- a-InGaO (In:Ga = 2:1), O atom (neighbours In at 2.07 Å (which has 5 O), In at 2.08 Å (5 O), In at 2.11 Å (6 O)), quenched, defect-free, sample ID 6, 1 eV broadening applied, energy calibrant: measured ZnO peak: r2SCAN with half a core hole (remark: such values missed their lab check; a learned potential made the glass) X-ray absorption onset E_onset at the O K edge (0.25 Mb criterion) 531.15 eV, E_centroid (O K-edge XAS, 528–548 eV) 538.54 eV, O K-edge XAS peak position (1st of 4 peaks) 533.1 eV, hν at the 2nd of 4 O K-edge absorption maxima 538.3 eV, oxygen K-edge NEXAFS peak position (3rd peak out of 4) 543.9 eV, O K-edge XAS peak position (4th of 4 peaks) 546.9 eV
- Ti(NMe2)4 adsorbed on bare Pt(111), coverage 0.94 per nm², intact: r2SCAN+rVV10 (remark: the program warned about an electronic state) adsorption-induced deformation energy of the surface 0.71 eV, deformation energy of the adsorbate 1.76 eV, E_int between the deformed adsorbate and surface -6.00 eV, nonlocal vdW term of the adsorption energy -1.44 eV
- shorted metal-ferroelectric-metal structure of Pca2_1 Hf₀.₅Zr₀.₅O₂(001) with W(110) as top and bottom electrodes, 8 cation planes thick, ordered alloy, bcc W strained to fit the film, abrupt single-domain model, polarization counted from cubic fluorite, with 1/2 O removed and 1/2 F added for each outermost cation at its top interface: LDA on r2SCAN+rVV10 geometries (remark: not checked against measurements; such voltages were far off in lab checks, mostly with the wrong sign) built-in potential Vbi (n-type Schottky barrier at the top electrode minus that at the bottom, at D = 0) -0.15 V
- reaction Al(Me-amd)(CH₃)* → Al(CH₃)* + Me-amd* on Co(0001), Me-amd: N,N'-dimethylacetamidinate: optB88-vdW//rev-vdW-DF2 (remark: the same calculation in rev-vdW-DF2 missed its lab check) energy barrier for the surface reaction from the adsorbed initial state 0.37 eV
- gas-phase dissociation Co(acac)(C4H6) → Co(acac) + 1,3-C4H6, acac: acetylacetonato, ligand: butadiene: r2SCAN-D4//ωB97X-D3(BJ) (remark: not checked against measurements) bond dissociation energy at 0 K 2.42 eV
- monoclinic HfO₂ (P2₁/c, No. 14), indium at the hafnium position neighboring niobium at the hafnium position (In_Hf–Nb_Hf), total magnetic moment 0 μB for q = 0 and 1 μB for q = -1: DFT-HSE06 (remark: such values missed their lab check) photoluminescence linewidth at 0 K for recombination of a conduction-band electron with the defect in charge state 0 0.57 eV
- Ti(CH3NCH2)(N(CH3)2)3 adsorbed on Si/Ti-terminated C54-TiSi2(131) (axes a < b < c): rev-vdW-DF2 net charge of the adsorbed species by Bader analysis -1.25 e, adsorbate-induced work function change, one adsorbate per 1.84 nm² -0.89 eV, top harmonic vibrational frequency of the adsorbed species 3074 1/cm
- gas-phase Cl₂ activation by Pt(CH₃)₂(CO) through oxidative addition to yield Pt(CH₃)₂Cl₂(CO): PBE0-D3(BJ)//ωB97X-D3(BJ) (remark: the same calculation in ωB97M-V missed its lab check on transition metals' reaction enthalpies) ΔH of reaction at 298 K -216.9 kJ/mol